[r2SCAN-D4//rev-vdW-DF2] solid Sn(S2CNEt2)4, molecular crystal, space group C2/c, 2 formula units per primitive cell (remark: the same calculation in rev-vdW-DF2 missed its lab check on differences between like compounds; melting and decomposition are ignored; this method overstates metal-organics' vapor pressures, on average over tenfold): decimal logarithm of the saturated vapour pressure in Pa at 25 °C = -16.8, decimal logarithm of the saturated vapour pressure in Pa at 325 °C = 2.7, decimal logarithm of the saturated vapour pressure in Pa at 375 °C = 4.2, decimal logarithm of the saturated vapour pressure in Pa at 425 °C = 5.4, sublimation temperature T_sub at a vapour pressure of 1 mmHg = 581 K
[rev-vdW-DF2] solid C9H20BN (SMILES [BH3-][N+]12CCCCC1CCCC2), molecular solid crystallizing in Pnma with 4 formula units in the primitive cell (remark: this method missed its lab check on differences between like compounds; melting and decomposition are ignored; this functional's sublimation energies depend on the pseudopotentials): decimal logarithm of the saturated vapour pressure in Pa at 25 °C = -1.3, decimal logarithm of the saturated vapour pressure in Pa at 50 °C = 0.0, decimal logarithm of the saturated vapour pressure in Pa at 100 °C = 2.0, decimal logarithm of the saturated vapour pressure in Pa at 150 °C = 3.5, sublimation temperature T_sub at a vapour pressure of 1 mmHg = 377 K
[rev-vdW-DF2] solid Er2(OtBu)2(C5H5)4, 2 formula units per primitive cell of the P21/c molecular crystal (remark: this method missed its lab check on differences between like compounds; melting and decomposition are ignored; this method overstates metal-organics' vapor pressures, on average over tenfold; a very soft mode may overstate the entropy and pressure; this functional's sublimation energies depend on the pseudopotentials): decimal logarithm of the saturated vapour pressure in Pa at 25 °C = -11.7, decimal logarithm of the saturated vapour pressure in Pa at 225 °C = 0.6, decimal logarithm of the saturated vapour pressure in Pa at 275 °C = 2.2, decimal logarithm of the saturated vapour pressure in Pa at 325 °C = 3.6, sublimation temperature T_sub at a vapour pressure of 1 mmHg = 545 K
[r2SCAN+rVV10//rev-vdW-DF2] Cr(C5H5)(CO)3H(s), 4 formula units per primitive cell of the P21/c molecular crystal (remark: the same calculation in rev-vdW-DF2 missed its lab check on differences between like compounds; melting and decomposition are ignored): decimal logarithm of the saturated vapour pressure in Pa at 0 °C = -1.1, decimal logarithm of the saturated vapour pressure in Pa at 25 °C = 0.3, decimal logarithm of the saturated vapour pressure in Pa at 50 °C = 1.5, decimal logarithm of the saturated vapour pressure in Pa at 100 °C = 3.3, sublimation temperature T_sub at a vapour pressure of 1 mmHg = 340 K
[rev-vdW-DF2] solid Ga2(C5H4N)2(Me)4 (C5H4N has SMILES [c-]1ccccn1), crystalline molecular solid, C2/c, 4 formula units per primitive unit cell, crystallographic disorder removed in the model (remark: this method missed its lab check on differences between like compounds; melting and decomposition are ignored; this method overstates metal-organics' vapor pressures, on average over tenfold; this functional's sublimation energies depend on the pseudopotentials): decimal logarithm of the saturated vapour pressure in Pa at 25 °C = -3.6, decimal logarithm of the saturated vapour pressure in Pa at 100 °C = 0.5, decimal logarithm of the saturated vapour pressure in Pa at 150 °C = 2.3, decimal logarithm of the saturated vapour pressure in Pa at 200 °C = 3.8, sublimation temperature T_sub at a vapour pressure of 1 mmHg = 417 K